Calculated properties

Formula & Case & Functional & Remark & Result \\
\hline
clean Pt(111) & reaction C4H10O3P* → C4H9O3P + H* at a full inhibitor layer of butylphosphonic acid (bound by BuPO3H2 → PC4H10O3* + ½ H2; 4.8 per nm²), 1.67 nm² supercell & transition-state theory on r2SCAN+rVV10 & this method missed its lab check on layers' densities and losses; faster ways of decomposing weren't searched; other bonds change too; the reference surface relaxed to a lower form & log10 of the net rate per site in s⁻¹ at 150 °C, ignoring competing reactions -14.7; log10 of the net rate per site in s⁻¹ at 250 °C, ignoring competing reactions -7.7; log10 of the net rate per site in s⁻¹ at 350 °C, ignoring competing reactions -3.0; log10 of the net rate per site in s⁻¹ at 450 °C, ignoring competing reactions 0.3 \\
clean W(110) & reaction MoF6 → MoF5* + F* at a full inhibitor layer of (dimethylamino)trimethylsilane (bound by SiMe3(NMe2) → SiC5H14N* + ½ H2; 2.0 per nm²), 1.48 nm² supercell & rev-vdW-DF2//r2SCAN+rVV10 & not checked against measurements; the inhibitors move aside, over an unknown barrier & reaction energy to the adsorbed products, relative to the separated reactants -3.72 eV \\
clean Cu(111) & bis(cyclopentadienyl)nickel adsorbed on a full inhibitor layer of aniline (bound by aniline → C6H6N* + ½ H2; 5.4 per nm²), 1.48 nm² supercell & optB88-vdW//r2SCAN+rVV10 & not checked against measurements & energy of molecular adsorption, with negative values meaning bound -0.54 eV \\
hydroxylated monoclinic ZrO2(-111), with 4.5 bridging OH per nm², carrying the product of Mo(C6H6)2 → Mo(C6H6)* + C6H6 & H2 adsorbed, at a gas pressure of 10 Pa, in a 1.33 nm² simulation cell & transition-state theory on r2SCAN+rVV10 & not checked against measurements; the precursor's own reaction is doubtful & log10 θ_mol,eq (fractional, non-reactive) at 250 °C -7.7 \\
bare TiN(100) surface & reaction Ru(tmm)(CO)3 → Ru(tmm)(CO)2* + CO* (Ru(tmm)(CO)3 = tricarbonyl(trimethylenemethane)ruthenium) at a full inhibitor layer of imidazole (bound by imidazole → C3H3N2* + ½ H2; 3.9 per nm²), less one molecule per cell,, at a gas pressure of 10 Pa, in a 1.78 nm² simulation cell & transition-state theory on r2SCAN+rVV10 & not checked against measurements; from a constrained structure, not a true saddle; the inhibitors move aside, over an unknown barrier; the top may be a constrained point on the way into the layer; with estimated vibrations & Arrhenius activation energy of the surface reaction starting from the adsorbed state at 250 °C 1.03 eV; log₁₀ of the Arrhenius prefactor for the surface reaction starting from the adsorbed state, in s⁻¹, at 250 °C 13.1; base-10 logarithm of the unimolecular rate constant from the adsorbed state in s⁻¹ at 250 °C 3.2; log10(k_−1/s⁻¹) for the reverse step at 250 °C 3.1; log10 of the one-way (forward) rate per site in s⁻¹ at 250 °C, with no reverse reaction 0.5 \\
amorphous HfO2 film surface with an areal OH density of 6.7/nm² & reaction [C6H6N]* + InMe3 → Me* + [C6H6N]InMe2 (InMe3 = trimethylindium) at a full inhibitor layer of aniline (bound by aniline + OH* → C6H6N* + H2O; 4.2 per nm²), less one molecule per cell,, at a gas pressure of 10 Pa, in a 1.19 nm² simulation cell & transition-state theory on ωB97M-V//r2SCAN+rVV10 & not checked against measurements; from a constrained structure, not a true saddle; one patch of a glass that a learned potential made; the products lie above the transition state; with estimated vibrations & log10 of the net rate per site in s⁻¹ at 150 °C, ignoring competing reactions -7.6; log10 of the net rate per site in s⁻¹ at 250 °C, ignoring competing reactions -5.2; log10 of the net rate per site in s⁻¹ at 350 °C, ignoring competing reactions -3.8 \\
amorphous SiO2 film surface with an areal OH density of 4.1/nm² & reaction [C6H5O3P]H* + MoO2Cl2 → [C6H5O3P]MoO2Cl* + HCl at a full inhibitor layer of phenylphosphonic acid (bound by PhPO3H2 + OH* → PC6H6O3* + H2O; 3.4 per nm²), 1.45 nm² supercell & r2SCAN+rVV10 & not checked against measurements; one patch of a glass that a learned potential made; the slab has a lower form & saddle-point energy relative to the isolated reactants 0.04 eV; activation barrier relative to the adsorbed state 1.16 eV; reaction energy between isolated reactants and isolated products -0.36 eV \\
(2×1)-reconstructed Si0.5Ge0.5(100) with each dimer atom capped by one H & reaction Si-H* + MoOCl4 → Si-Cl* + MoHOCl3, at a gas pressure of 10 Pa, in a 1.22 nm² simulation cell & transition-state theory on r2SCAN+rVV10 & this method missed its lab check on sticking probabilities; a higher saddle may lie on the way; a lower path may exist; an electron probably moves on adsorption; one random arrangement of the alloy & log10 of the net rate per site in s⁻¹ at 150 °C, ignoring competing reactions -1.3; log10 of the net rate per site in s⁻¹ at 250 °C, ignoring competing reactions -1.2; log10 of the net rate per site in s⁻¹ at 350 °C, ignoring competing reactions -1.1; log10 of the net rate per site in s⁻¹ at 450 °C, ignoring competing reactions -1.0 \\
amorphous MoO3 with 4.1 OH per nm² (a model of molybdenum's native oxide), carrying the product of O-H* + Ru(acac)3 → O-Ru(acac)2* + Hacac & reaction Ru(acac)2* + H2 → RuH(acac)* + Hacac, at a gas pressure of 10 Pa, in a 1.46 nm² simulation cell & transition-state theory on r2SCAN+rVV10 & not checked against measurements; one patch of a glass that a learned potential made; the precursor's own reaction is doubtful & Arrhenius activation energy of the surface reaction starting from the adsorbed state at 250 °C 1.45 eV; log₁₀ of the Arrhenius prefactor for the surface reaction starting from the adsorbed state, in s⁻¹, at 250 °C 10.0; base-10 logarithm of the unimolecular rate constant from the adsorbed state in s⁻¹ at 250 °C -4.0; log10(k_−1/s⁻¹) for the reverse step at 250 °C 1.5; Arrhenius activation energy for desorption of the gaseous product at 250 °C 1.93 eV; log10(ν_des / s⁻¹) of the gaseous product at 250 °C 18.6 \\
amorphous Al2O3 film surface with an areal OH density of 7.2/nm² & reaction C5H7O2* + H2O → Hacac + OH* at a full inhibitor layer of acetylacetone (enol) (bound by Hacac + OH* → C5H7O2* + H2O; 3.6 per nm²), 1.11 nm² supercell & rev-vdW-DF2//r2SCAN+rVV10 & r2SCAN+rVV10 missed its lab check on layers' densities and losses; one patch of a glass that a learned potential made; the slab has a lower form & reaction energy between isolated reactants and isolated products 0.14 eV \\
amorphous Si2N2O slab bearing NH2 (1.7 nm⁻²), OH (3.4 nm⁻²) and NH (3.4 nm⁻²) & reaction N-H* + Ru(PhEt)(Et-chd) → N-Ru(Et-chd)(PhEt·H)* (Ru(PhEt)(Et-chd) = (1-ethyl-1,4-cyclohexadiene)(ethylbenzene)ruthenium), at a gas pressure of 10 Pa, in a 1.18 nm² simulation cell & transition-state theory on optB88-vdW//r2SCAN+rVV10 & r2SCAN+rVV10 missed its lab check on sticking probabilities; a lower path may exist; crowded by its periodic images; its edge-sharing tetrahedra may be unusually reactive; one patch of a glass that a learned potential made; the product can fall back, so it assumes a further step that takes 1 s; the slab has a lower form; with estimated vibrations & log10 of the net rate per site in s⁻¹ at 150 °C, ignoring competing reactions -18.5; log10 of the net rate per site in s⁻¹ at 250 °C, ignoring competing reactions -18.0; log10 of the net rate per site in s⁻¹ at 350 °C, ignoring competing reactions -17.7; log10 of the net rate per site in s⁻¹ at 450 °C, ignoring competing reactions -17.5 \\
(110)-oriented silicon terminated with one hydrogen per topmost surface atom & Si3H8 adsorbed, at a gas pressure of 10 Pa, in a 1.25 nm² simulation cell & transition-state theory on optB88-vdW//r2SCAN+rVV10 & not checked against measurements & log10 θ_mol,eq (fractional, non-reactive) at 250 °C -8.2 \\
bare NiSi(010) slab cut from the Pnma cell with b as its shortest edge & bis(ethylcyclopentadienyl)ruthenium adsorbed on a full inhibitor layer of (dimethylamino)trimethylsilane (bound by SiMe3(NMe2) → SiC5H14N* + ½ H2; 0.9 per nm²), at a gas pressure of 10 Pa, in a 1.13 nm² simulation cell & transition-state theory on r2SCAN+rVV10 & not checked against measurements; the slab has a lower form; with estimated vibrations & log10 θ_mol,eq (fractional, non-reactive) at 250 °C -4.0 \\
bare Ru(0001) & reaction Ru(EtCp)(dmpd) → C14H19Ru* + H* (by C-H scission; Ru(EtCp)(dmpd) = (2,4-dimethylpentadienyl)(ethylcyclopentadienyl)ruthenium) at a full inhibitor layer of ethanol (bound by EtOH → C2H5O* + ½ H2; 5.7 per nm²), less one molecule per cell,, 1.57 nm² cell, gas at 10 Pa & transition-state theory on r2SCAN+rVV10 & not checked against measurements; assumes that the H is carried off; the inhibitors move aside, over an unknown barrier; with estimated vibrations & log10 of the net rate per site in s⁻¹ at 150 °C, ignoring competing reactions -7.5; log10 of the net rate per site in s⁻¹ at 250 °C, ignoring competing reactions -6.3; log10 of the net rate per site in s⁻¹ at 350 °C, ignoring competing reactions -5.4 \\
bare Co(0001) & reaction Si(nPr)(OMe)3 → C6H15O3Si* + H* (by C-H scission; Si(nPr)(OMe)3 = trimethoxy(propyl)silane), 1.47 nm² cell, gas at 10 Pa & transition-state theory on r2SCAN+rVV10 & this method missed its lab check on sticking probabilities; assumes that the H is carried off & log10 of the net rate per site in s⁻¹ at 150 °C, ignoring competing reactions 4.0; log10 of the net rate per site in s⁻¹ at 250 °C, ignoring competing reactions 3.8; log10 of the net rate per site in s⁻¹ at 350 °C, ignoring competing reactions 2.8; log10 of the net rate per site in s⁻¹ at 450 °C, ignoring competing reactions 2.0 \\
non-crystalline RuO2 skin on Ru(0001) carrying 3.8 OH groups per nm² (native oxide of ruthenium, modelled) & reaction AlMe2(OiPr) → AlMe(OiPr)* + Me* (AlMe2(OiPr) = isopropoxodimethylaluminium), 1.57 nm² supercell & RPBE//r2SCAN+rVV10 & r2SCAN+rVV10 missed its lab check on barriers; a higher saddle may lie on the way; a structure isn't fully relaxed; its electronic state is in doubt; one patch of a glass that a learned potential made; the reference surface relaxed to a lower form & saddle-point energy relative to the isolated reactants -0.59 eV \\